Computed values

Within DFT (r2SCAN), Zr$_8$Pb$_5$C$_6$ (P2/m) is found to have an E$_f$ of -0.7 eV atom⁻¹.

Na2ZnSiO4 (Pc) was studied in hybrid DFT (HSE06), where its computed smallest direct gap equals 5.30 eV.

OsC$_2$O$_2$IBr (Cc) was studied in hybrid DFT (HSE06), where its computed smallest direct gap equals 3.31 eV and its computed band gap including spin-orbit coupling equals 2.88 eV.

The (101) surface of HfFeCo2 (P4/mmm) was studied in DFT (r2SCAN), where its surface energy γ equals 2.5 J/m².

Within DFT (r2SCAN), the La$_2$FeO$_4$ (103) surface (I4/mmm) is found to have a surface energy γ of 0.8 J/m².

aluminum phosphate (AlPO$_4$) (P$\bar{4}$2$_1$c) was studied in hybrid DFT (HSE06), where its computed bandgap equals 7.3 eV. Experimentally, AlPO4 (phase not stated) has an optical gap of 8.1 eV.

TiFe$_3$Co$_2$N (P4/mmm) was studied in DFT (r2SCAN), where its average volume per atom equals 11 Å3/atom.

K2TaNbO6 (Amm2) was studied in hybrid DFT (HSE06), where its total magnetic moment per atom equals 0.0 μ_B/atom.